We ran GFN1-xTB (tight binding) on B3P2As (I-4m2) (uniaxially strained by +1% along [100]) and found that its reciprocal of the direction-averaged inverse hole effective mass is 0.228 m₀, its strain energy per atom is 1.228 meV/atom and its uniaxial stress (tension positive) is 3.157 GPa.
When HfSiN2O (Cc) is calculated with GGA-PBEsol (remark: doubtful), the reciprocal of the direction-averaged inverse hole effective mass is 1.880 m₀.
We ran r²SCAN on an ultrathin sheet of V2MoO8 (uniaxial Δa/a_0 = +0.5%, with a the shortest lattice vector) and found that its reciprocal of the direction-averaged inverse hole effective mass is 5.472 m₀, its strain energy per atom is 0.173 meV/atom and its in-plane uniaxial stress (+ tensile, − compressive) is 0.323 N/m.
We ran r²SCAN+rVV10 on W2SeTe3 (P-6m2) (ordered P3m1 structure with 15% unlike-atom pairs) and found that its reciprocal of the direction-averaged inverse hole effective mass is 0.586 m₀ and its energy relative to the P3m1 ordering with 20% unlike pairs is 2.151 meV/atom.